crystal  case  functional  remark  result
gaseous TaCl5(AsH3)  name: (arsine)pentachlorotantalum  ωB97M-V//ωB97X-D3(BJ)  -  proportion of Cl 3p character in the vertically ionised molecular orbital 53 %; proportion of As 4p character in the vertically ionised molecular orbital 30 %; proportion of As 4s character in the vertically ionised molecular orbital 7 %; proportion of H 1s character in the vertically ionised molecular orbital 6 %; rms radius of the orbital vacated by ionization without geometry relaxation 2.5 Å
gaseous MnCl3  name: manganese trichloride  ωB97M-V//ωB97X-D3(BJ)  spin-contaminated  proportion of Cl 3p character in the vertically ionised molecular orbital 79 %; proportion of Mn 3d character in the vertically ionised molecular orbital 20 %; rms radius of the orbital vacated by ionization without geometry relaxation 1.9 Å
gaseous AuCl(N2)  name: chloro(dinitrogen)gold  ωB97M-V//ωB97X-D3(BJ)  -  proportion of Cl 3p character in the vertically ionised molecular orbital 81 %; proportion of Au 5d character in the vertically ionised molecular orbital 16 %; rms radius of the orbital vacated by ionization without geometry relaxation 1.6 Å
gaseous GaCl3(OH2)  name: aquatrichlorogallium  ωB97M-V//ωB97X-D3(BJ)  -  proportion of Cl 3p character in the vertically ionised molecular orbital 100 %; rms radius of the orbital vacated by ionization without geometry relaxation 2.3 Å
gaseous ZnCl2(NMe3)  name: dichloro(trimethylamine)zinc  ωB97M-V//ωB97X-D3(BJ)  -  proportion of Cl 3p character in the vertically ionised molecular orbital 44 %; proportion of N 2p character in the vertically ionised molecular orbital 33 %; proportion of H 1s character in the vertically ionised molecular orbital 9 %; proportion of Zn 3d character in the vertically ionised molecular orbital 6 %; proportion of C 2p character in the vertically ionised molecular orbital 4 %; rms radius of the orbital vacated by ionization without geometry relaxation 2.4 Å
gaseous PdCl2(PMe3)  name: dichloro(trimethylphosphine)palladium  ωB97M-V//ωB97X-D3(BJ)  -  proportion of Cl 3p character in the vertically ionised molecular orbital 52 %; proportion of Pd 4d character in the vertically ionised molecular orbital 48 %; rms radius of the orbital vacated by ionization without geometry relaxation 1.9 Å